First-principles data

hexagonal TaNb3C2N2 in P-6m2 by PBEsol+DMFT → largest long-lived d-shell local moment in the paramagnetic state 0.073 μ_B, maximum instantaneous local moment of a d shell 1.628 μ_B
tetragonal CoPt3 in I4/mmm, Ir substitutional on Co (Ir_{Co}), site fraction 1/8 by DFT-HSE06 (remark: doubtful) → substitution energy E_sub 0.88 eV
Ca2Ir3O8 in R-3m, neutral Ca interstitial, 26-atom cell by OFR2 (remark: doubtful: the average over energy may be far from the value at the Fermi level itself, and can even change the other way) → density of states N(E) averaged over approximately E_F ± 0.4 eV 0.395 states/eV per atom
PtTeSe3S in P1 by r2SCAN+rVV10 → bulk modulus B 36 GPa